monoclinic CaInPt2Sn (#11) / r2SCAN meta-GGA / density of states at the Fermi level 0.43 per eV per atom